Calculated properties

crystal & space group & case & theory & result \\
\hline
HgSr2AsSb & No. 36 & (001)-plane biaxial strain: +0.5% & PET-OMAD-S (machine-learned potential) & energy relative to the unstrained structure 0.402 meV/atom; average of the two in-plane principal stresses (tension taken as positive) 0.431 GPa \\
Zr4N3 & No. 160 & (0001)-plane biaxial strain: +0.8% & r2SCAN & energy relative to the unstrained structure 2.096 meV/atom; average of the two in-plane principal stresses (tension taken as positive) 3.110 GPa \\
Ta2WN3 & P3 & -4.5% biaxial strain in the (0001) plane, other dimensions held & PET-OMAD-S (machine-learned potential) & energy relative to the unstrained structure 116.2 meV/atom; average of the two in-plane principal stresses (tension taken as positive) -41.52 GPa \\
KRb3Li4Te4 & I4mm & -1% biaxial strain in the (001) plane & PET-MAD-S 1.6+D3(BJ) (machine-learned potential) & energy relative to the unstrained structure 0.679 meV/atom; average of the two in-plane principal stresses (tension taken as positive) -0.361 GPa \\
ZnS & No. 186 & uniaxial strain ε = +2.4% along [11-20] & Stillinger-Weber (force field) & energy relative to the unstrained structure 2.132 meV/atom; σ_uniaxial (tensile > 0) 1.564 GPa \\
Rb2SrSn2S4 & C2/m & +2% biaxial strain in the (001) plane & PET-OMAD-S (machine-learned potential) & energy relative to the unstrained structure 3.327 meV/atom; average of the two in-plane principal stresses (tension taken as positive) 0.877 GPa \\
Cu2BaS2 & No. 139 & under uniaxial strain of +1.5% in the [110] direction, other dimensions fixed & vdW-DF-cx & energy relative to the unstrained structure 1.523 meV/atom; σ_uniaxial (tensile > 0) 1.570 GPa \\
PdPt7 & No. 225 & (001)-plane biaxial strain: +0.75% & EAM (force field) & energy relative to the unstrained structure 1.205 meV/atom; average of the two in-plane principal stresses (tension taken as positive) 1.662 GPa \\
SiGe4 & R-3m & -2% biaxial strain in the (11-20) plane & MACE-MPA-0 (machine-learned potential) & energy relative to the unstrained structure 9.381 meV/atom; average of the two in-plane principal stresses (tension taken as positive) -3.374 GPa \\
A15 PdV3 & - & under +3.38% shear between [001] and [110] & MEAM (force field) & energy relative to the unstrained structure 3.277 meV/atom; shearing stress (τ) 2.165 GPa \\
Bi2CaSr2 & No. 36 & (001)-plane biaxial strain: +1% & PBEsol & energy relative to the unstrained structure 0.927 meV/atom; average of the two in-plane principal stresses (tension taken as positive) 0.426 GPa \\
InAgSe2 & No. 84 & uniaxial strain ε = +0.5% along [100] & r2SCAN & energy relative to the unstrained structure 0.015 meV/atom; σ_uniaxial (tensile > 0) 0.046 GPa \\
Nb9AsO25 & No. 85 & under uniaxial strain of +3% in the [110] direction, other dimensions fixed & PET-MAD-S 1.6 (machine-learned potential) & energy relative to the unstrained structure 9.434 meV/atom; σ_uniaxial (tensile > 0) 7.031 GPa \\
CoTi & No. 221 & (110)-plane biaxial strain: -2% & MEAM (force field) & energy relative to the unstrained structure 12.33 meV/atom; average of the two in-plane principal stresses (tension taken as positive) -8.229 GPa \\
PdSiTe & Pca21 & +2% biaxial strain in the (100) plane & r2SCAN & energy relative to the unstrained structure 9.866 meV/atom; average of the two in-plane principal stresses (tension taken as positive) 3.631 GPa \\
Ti6CuCo5 & No. 65 & (100) biaxial strain, ε_∥ = +2%, ε_⊥ = 0 & MACE-MPA-0 (machine-learned potential) & energy relative to the unstrained structure 10.81 meV/atom; average of the two in-plane principal stresses (tension taken as positive) 6.152 GPa \\
SrO2 & No. 15 & under +2.25% shear between [010] and [001] & vdW-DF-cx & energy relative to the unstrained structure 0.755 meV/atom; shearing stress (τ) 0.725 GPa \\
Ga2TeS & No. 160 & under uniaxial strain of -3% in the [1-100] direction, other dimensions fixed & PBEsol+D3(BJ) & energy relative to the unstrained structure 6.711 meV/atom; σ_uniaxial (tensile > 0) -2.880 GPa \\
CdSiP2 & No. 122 & (001)-plane biaxial strain: -1.5% & MACE-MPA-0 (machine-learned potential) & energy relative to the unstrained structure 3.086 meV/atom; average of the two in-plane principal stresses (tension taken as positive) -1.514 GPa \\
P4S9 & P21/c & +1% uniaxial strain along [100] & PET-OMAD-S+D3(BJ) (machine-learned potential) & energy relative to the unstrained structure 0.146 meV/atom; σ_uniaxial (tensile > 0) 0.202 GPa \\
NbAs & No. 109 & under +2.25% shear between [001] and [110] & HSE06 & energy relative to the unstrained structure 1.992 meV/atom; shearing stress (τ) 1.813 GPa \\
Ga2ScAl3N4P2 & Cm & +2% biaxial strain in the (001) plane, other dimensions held & N12 & energy relative to the unstrained structure 9.065 meV/atom; average of the two in-plane principal stresses (tension taken as positive) 5.146 GPa \\
In2CaSiO6 & No. 9 & (001)-plane biaxial strain: -3.6% & PBEsol & energy relative to the unstrained structure 17.81 meV/atom; average of the two in-plane principal stresses (tension taken as positive) -6.161 GPa \\
rock salt SrO & - & (110)-plane biaxial strain: +3% & rigid-ion Morse (force field) & energy relative to the unstrained structure 12.51 meV/atom; average of the two in-plane principal stresses (tension taken as positive) 3.777 GPa \\